Calculated properties

| Compound | Symmetry | Functional | Remark | Result |
|---|---|---|---|---|
| K₄MgTi₄Te₉ | #156 | r2SCAN meta-GGA | - | formation energy -1.02 eV/atom |
| LiAlH₄ (lithium aluminum hydride) | #30 | r2SCAN meta-GGA | the crystal is unstable | energy to give off H2 0.19 eV per molecule |
| WBi | #62 | r2SCAN+rVV10 | - | density 14.74 g/cm³; energy above competing phases 878 meV/atom; cohesive energy 4.59 eV/atom; states at Fermi level 0.84 per eV per atom |
| CoGaGe2 | P-3m1 | r2SCAN meta-GGA | - | volume 15.8 Å³/atom |